DFT results

crystal; symmetry; system; method; remark; result; observed
alpha-Al2O3; R-3c; interstitial O, charge -2, atom: O with 4 Al at 1.86 to 1.94 Å and 3 O at 2.15 to 2.28 Å, part of the defect; r2SCAN ΔSCF; such values missed their lab check; "change in oxygen 1s binding energy from its perfect-crystal value -2.05 eV; initial-state contribution to the O 1s core-level shift relative to the perfect crystal -2.06 eV; screening contribution to the O 1s binding-energy shift with respect to the pristine crystal 0.01 eV"; -
dissociative electron capture by gaseous RhOBr to give RhO + Br⁻; -; -; CCSD(T)//ωB97X-D3(BJ); "not checked against measurements; some of this molecule's thresholds have a large triples correction"; thermochemical threshold at 0 K -0.44 eV; -
bare WC(0001), ending in W versus amorphous SiO2 with 4.1 OH per nm²; -; "initial uptake of MoCl5 after the inhibitor aniline (100 Pa; a layer with a one-molecule gap in each cell wherever it stays), precursor at 10 Pa"; transition-state theory on optB88-vdW//r2SCAN+rVV10 (no better than guessing on published processes); "r2SCAN+rVV10 missed its lab check on sticking probabilities; first steps on ideal surfaces, not a film's selectivity; one patch of a glass that a learned potential made; the slab has a lower form; this approach missed its lab check on selectivity; uptake on SiO2 may be too low; uptake on WC(0001) is rough"; "decimal log of the ratio of uptake rates on WC(0001) and on SiO2 at 250 °C 0.0; decimal log of the ratio of uptake rates on WC(0001) and on SiO2 at 400 °C 0.4; decimal log of the ratio of uptake rates on WC(0001) and on SiO2 at 550 °C 1"; -
amorphous In-Ga-Zn oxide (In:Ga:Zn = 1:3:6); -; hydroxyl's H at an O vacancy holding two H (charge +2); r2SCAN meta-GGA; "such values missed their lab check, which had only other elements; a learned potential made the glass; some sites aren't minima in HSE06; some sites include a lasting rearrangement of the glass"; "absolute ²H quadrupole coupling constant C_Q, averaged over 4 sites 0.251 MHz; lower end of the range of ²H C_Q magnitudes at 4 sites 0.223 MHz; unsigned quadrupolar coupling C_Q of the ²H nucleus, greatest value among 4 sites 0.286 MHz; site-to-site variation in the absolute ²H quadrupole coupling constant C_Q (1σ, 4 sites) 0.030 MHz"; -
monoclinic (P21/c) ZrO2 with Ta on 12.5% of the cation sites and compensating vacancies on 3.12% of the cation sites; -; stress-free, one quasi-random Zr27Ta4O64 cell; HSE06 hybrid DFT; not checked against measurements; average high-frequency dielectric constant ε∞ 4.54; -
Gd–Ge co-doped polar o-phase ZrO2 (Pca2_1) with Gd on 12.5% and Ge on 6.25% of cation sites, compensated by vacancies on 3.12% of O sites; -; stress-free, one quasi-random Zr26Gd4Ge2O62 cell, single domain, axis 1 the long one and 3 along the polarization as counted from fluorite; DFT (PBEsol); "not checked against measurements; the polar phase is strongly distorted"; "stiffness tensor element c44 56 GPa; stiffness tensor element c55 56 GPa; stiffness tensor element c66 77 GPa"; -
Ti-doped stepped Mo(321) (one dopant atom on the Mo site 2.3 Å below the surface); -; -; rev-vdW-DF2; -; "Δz of Ti from the topmost clean-surface atoms (positive outward) -2.34 Å; off-center displacement of Ti 0.02 Å; distance between Ti and the closest Mo atom 2.57 Å; net Bader charge of Ti 1.06 e; largest atomic displacement in the host lattice 0.06 Å"; -
gaseous SbCl3(NCMe); -; NCMe: acetonitrile; PBE0-D3(BJ); -; "d(Sb-Cl), centre to ligand 2.351 Å; d(Sb-N), centre to ligand 2.984 Å; IAO charge on the central Sb 1.11 e; q(Sb) of the central atom from Bader analysis 1.66 e"; -
HfN; #225; Ag replacing N; optB86b-vdW on r2SCAN geometries; not checked against measurements; solution energy of Ag relative to bulk Ag and N2 8.69 eV; -
gas-phase electron-impact dissociative ionization InHFCl + e⁻ → Cl⁺ + InHF + 2e⁻; -; -; r2SCAN-D4//ωB97X-D3(BJ); not checked against measurements; thermochemical threshold at 0 K 16.87 eV; -
N on O's site in amorphous In-Ga-Zn oxide (In:Ga:Zn = 1:2:1); -; -; DD-PBE0; "a learned potential made the glass; not checked against measurements, and a related check on crystals missed; a single hole may be bound too weakly"; standard deviation over sites of the effective correlation energy U 0.85 eV; -
(10-10) WAl5 surface; #182; outer planes as cut: Al3W/Al4/Al3W/Al2 at depths of 0.0/1.4/2.9/4.2 Å; rev-vdW-DF2; not checked against measurements; E_vac − EF 4.29 eV; -
a 4-atom Rh cluster on monolayer MoTe2; -; lowest form found, unreacted with the surface; r2SCAN+rVV10; this method missed its lab check; "per-atom dissociation energy of the supported cluster into isolated adatoms 0.63 eV; energy per atom relative to the bulk metal 2.09 eV; binding energy per atom relative to free atoms (positive = bound) 3.70 eV; ΔE of fission into supported clusters of size 2 and 2 -0.41 eV"; -
isolated neutral K–Hg diatomic system; -; lowest electronic state found, head-on collision, by centre-of-mass energy; scalar-relativistic ωB97M-V; not checked against measurements; "classical turning point at 1 eV 2.571 Å; classical turning point at 3 eV 2.212 Å; classical turning point at 10 eV 1.792 Å; classical turning point at 30 eV 1.455 Å; classical turning point at 100 eV 1.130 Å; classical turning point at 300 eV 0.871 Å"; -
H-precovered Si0.5Ge0.5(001)-(2×1), reaction site excepted, under −2.0% epitaxial strain to match Si; -; reaction Si2H6(g) → SiH3* + SiH3* (dissociative adsorption) at the two atoms of one dimer (bare Si and bare Si), 2.36 nm² cell; transition-state theory on RPBE//r2SCAN+rVV10; "r2SCAN+rVV10 missed its lab check on barriers; a lower path may exist; one random arrangement of the alloy"; "log₁₀ of the rate of crossing the barrier from the gas, per free site, in s⁻¹, at p = 1 Torr and T = 400 °C -4.9; log₁₀ of the rate of crossing the barrier from the gas, per free site, in s⁻¹, at p = 1 Torr and T = 600 °C -3.4; log₁₀ of the rate of crossing the barrier from the gas, per free site, in s⁻¹, at p = 1 Torr and T = 800 °C -2.4; log₁₀ of the rate of crossing the barrier from the gas, per free site, in s⁻¹, at p = 1 Torr and T = 1000 °C -1.7"; -
Al/Ir-terminated IrAl(110) with adsorbed SiN; -; -; optB88-vdW//rev-vdW-DF2; the same calculation in rev-vdW-DF2 missed its lab check; ΔE_form with NH3, SiH4 and H2 gases as the energy reference -0.19 eV; -
Ir; Fm-3m; free-standing 1.11 nm thick (111) film, 5 atomic layers, 300 K, current along [10-1]; r2SCAN meta-GGA; "not checked against measurements; its moments are unsure"; "G_ball/W (ΔEF = -0.2 eV) 26.7 G₀/nm; G_ball/W (ΔEF = -0.1 eV) 26.9 G₀/nm; G_ball/W (ΔEF = +0.1 eV) 26.1 G₀/nm; G_ball/W (ΔEF = +0.2 eV) 24.5 G₀/nm"; -
orthorhombic Pca2₁ HfO2; -; (001) film at -3% biaxial strain, uniform polarization reversal through the tetragonal structure; DFT-LDA; not checked against measurements; "barrier height for polarization switching 81.2 meV per formula unit; half the switched polarization along c 65.1 μC/cm2"; -
gas-phase reaction MoH2Cp2 + SiF(OSiH3)3 → MoHCp2F + SiH(OSiH3)3; -; "second reactant: a molecular model of a fluoride; surface modeled: silica"; r2SCAN-D4//ωB97X-D3(BJ); not checked against measurements; ΔH_rxn at 298 K 132.1 kJ mol⁻¹; -
diamond cubic Si; -; Mn substitutional, in its lowest form at each charge; r2SCAN meta-GGA; -; "defect relaxation volume for q = 0 2.9 Å^3; lower bound over defect orientations of the formation energy change per unit tensile biaxial strain in the (001) plane, defect charge 0 -65 meV/%; maximum dE_f/dε over defect orientations for biaxial tensile strain in the (001) plane, charge state 0 63 meV/%; lowest slope of formation energy vs. tensile strain among defect orientations, uniaxial stress along [110], charge 0 -31 meV/%; strain sensitivity of the defect formation energy under [110] uniaxial tensile stress, signed maximum over orientations (q = 0) 29 meV/%"; -
Si(110)/SiO2/HfO2 stack; -; "Hf atom (bonded to 6 O at 2.01 to 2.20 Å; 5.0 Å into the amorphous HfO2 from the SiO2/HfO2 interface nearest the channel's upper face) in a stack"; HSE06 ΔSCF; "atoms' shifts narrowly missed their lab check; one small model of the interface; a final state kept from drawing electrons into an empty level; the frozen core made Hf's shifts 21% too large in test molecules"; Hf 4f chemical shift from the average binding energy in the bulk-like region of the amorphous HfO2 0.19 eV; -
gaseous CH3CHNCHNHCH(CH3)2; -; -; ωB97M-V//ωB97X-D3(BJ); "not checked against measurements; the ion is at best metastable"; electron affinity (adiabatic) -0.04 eV; -
amorphous In-Ga-Zn oxide (In:Ga:Zn = 4:1:1); -; "H atom (neighbours In at 1.84 Å (which has 4 O), In at 1.94 Å (4 O); nearest O at 2.47 and 2.66 Å) at an O vacancy holding two H (charge 0; as two H on metals; the missing O was bonded to 4 In; nearest metals In at 2.2 Å, In at 2.2 Å, In at 2.2 Å, In at 2.3 Å and In at 3.7 Å)"; r2SCAN meta-GGA; "such values missed their lab check, which had only other elements; a learned potential made the glass; includes a lasting rearrangement of the glass"; "²H QCC (C_Q) 0.066 MHz; η (EFG) 0.29"; -
borosilicate glass (4 B : 15 Si) with a single Zn interstitial; -; charge +1, Fermi level at mid-gap, mean over cells' lowest sites; HSE06 on r2SCAN geometries; "not checked against measurements; the glass is a bond-switching model"; E_sol vs. isolated Zn atom 0.72 eV; -
SiC; P63mc; Zr on Si's site at the stacking fault (4,1) on (0001), 4H polytype, Zhdanov numbers counted towards the Si face, charge 0, relative to its cubic site in the bulk; PBEsol on rescaled r2SCAN geometries (VASP); not checked against measurements; "site energy ΔE in a cubic stacking environment, 0.3 Å from the centre of the planar defect towards the cation-terminated face 0.180 eV; site energy at 2.2 Å from the fault center toward the anion face (cubic stacking) 0.190 eV; site energy at 4.7 Å from the fault center toward the anion face (cubic stacking) 0.010 eV"; -
amorphous InGaO_x (In/Ga = 1/5); -; "Ga atom (neighbours O at 1.82, 1.84, 2.05 and 2.07 Å; H at 1.68 Å; nearest metal Ga at 2.97 Å; 1.68 Å from the defect) at an O vacancy holding one H (charge -1; as H on metal; the missing O was bonded to 3 Ga; nearest metals Ga at 1.8 Å, Ga at 1.9 Å, Ga at 2.2 Å, Ga at 3.3 Å and Ga at 3.9 Å)"; r2SCAN meta-GGA; "such values missed their lab check; a learned potential made the glass; metals trap two of the electrons, and in HSE06 such forms are almost never as stable as charge +1"; "quadrupole interaction constant C_Q of the ⁷¹Ga nucleus -16.8 MHz; η (EFG) 0.59"; -
w-Al0.75Sc0.25N:Ga with Ga at 50% of cation sites; -; stress-free, one quasi-random Ga24Sc12Al12N48 cell, single domain; HSE06 hybrid DFT; the same calculation in r2SCAN+rVV10 missed its lab check; "piezoelectric modulus d33 9.5 pm/V; piezoelectric modulus d31 -3.8 pm/V; piezoelectric modulus d15 -2.9 pm/V; d33,f (clamped film, along c) 6.11 pm/V"; -
underdense amorphous InGaZnO4 of density 5.53 g/cm³; -; "O atom (neighbours Ga at 1.85 Å (which has 4 O), Zn at 1.92 Å (4 O), In at 2.14 Å (5 O), Zn at 2.42 Å (3 O); 2.54 Å from the defect) at an O vacancy (charge 0; the missing O was bonded to 1 Ga and 2 Zn; nearest metals Zn at 1.7 Å, Ga at 1.9 Å, Zn at 2.5 Å, Zn at 3.3 Å and Ga at 3.8 Å)"; r2SCAN meta-GGA; "such values missed their lab check; a learned potential made the glass; it may ionize in a larger cell"; "¹⁷O quadrupolar coupling constant C_Q 3.79 MHz; η (EFG) 0.61"; -
gas-phase reaction AlBr3 + H2S → AlBr2(SH) + HBr; -; -; PBE0-D3(BJ); not checked against measurements; "enthalpy of reaction at 298 K 38.1 kJ mol⁻¹; entropy of reaction, ΔS_rxn (T = 298 K, P = 1 bar) 7 J/(mol K)"; -
TaSi2; P6422; (10-10) surface, outer planes as cut: Si2/Ta/Si2/Si at depths of 0.0/0.7/1.3/2.0 Å; optB88-vdW//rev-vdW-DF2; not checked against measurements; E_vac − EF 4.83 eV; TaSi2 (P6222): work function = 4.71 eV (298 K)
polar orthorhombic (Pca21) Hf0.5Zr0.5O2 with La on 6.25% of the cation sites, compensating vacancies on 1.56% of the O sites and uncompensated vacancies on 3.12% of the O sites; -; stress-free, one quasi-random Hf15Zr15La2O61 cell; HSE06 hybrid DFT; not checked against measurements; calculated bandgap (counting any defect levels) 1.21 eV; -
the gas-phase reaction SiH2I2 → SiH2I + I; -; -; PBE0-D3(BJ); -; "length of the Si-I bond to the dissociating ligand before dissociation 2.431 Å; Wiberg-Mayer bond order to the leaving group (total) 1.00; relaxed stretching force constant of the bond being broken 188 N/m; net Bader charge on the leaving group in the reactant -0.59 e; electronic dissociation energy with fragments kept at their geometries in the reactant 329 kJ mol⁻¹"; -